DFT results

Formula & System & Method & Remark & Result \\
\hline
methylated amorphous SiO2 with 2.8 Si-CH3/nm² and 1.4 OH/nm² (model of SiOCH) & SiH3Cl adsorbed, in-plane cell area 1.45 nm², pressure of the gas 10 Pa & transition-state theory on ωB97M-V//r²SCAN+rVV10 & not checked against measurements; one patch of a glass that a learned potential made; the slab may have a lower form & log10(equilibrium coverage) of the molecularly adsorbed species at 250 °C, as a fraction of sites and with reactions neglected -7.3 \\
bare W(110) surface & WOCl4 adsorbed on a full inhibitor layer of butanethiol (bound by BuSH → C4H9* + S* + ½ H2; 2.7 per nm²), less one molecule per cell,, in-plane cell area 1.48 nm², pressure of the gas 10 Pa & transition-state theory on optB88-vdW//r²SCAN+rVV10 & not checked against measurements; with estimated vibrations & log10(equilibrium coverage) of the molecularly adsorbed species at 400 °C, as a fraction of sites and with reactions neglected 0.0 \\